HSE06 gives Cs2Cd(SeO3)2 in R-3m an electronic permittivity of 3.05, a refractive index of 1.75, a birefringence of 0.128, a reflectance below the gap of 0.074 and an electronic polarisability of 20.0 Å³ per formula unit.
HSE06 with spin–orbit coupling predicts that electrons in berlinite (AlPO4) in P3121 has a Seebeck coefficient at 600 K (doping 1e+18 per cm³) of -496 μV/K, a Seebeck coefficient at 600 K (doping 1e+19 per cm³) of -300 μV/K and a Seebeck coefficient at 600 K (doping 1e+20 per cm³) of -126 μV/K.
r²SCAN+rVV10 predicts that monoclinic AuSe2O5 in C2/c, #15 (T/K = 300) has a lattice thermal conductivity within one 100 nm grain (a) of 1.5 W/(m K), a lattice thermal conductivity within one 100 nm grain (b) of 2.1 W/(m K) and a lattice thermal conductivity within one 100 nm grain (c) of 2.4 W/(m K).
r2SCAN predicts that rhombohedral ordered Ga1.5Al0.5O3 in R-3, #148 (remark: without LO-TO splitting) has a highest zone-center phonon of 741 cm⁻¹.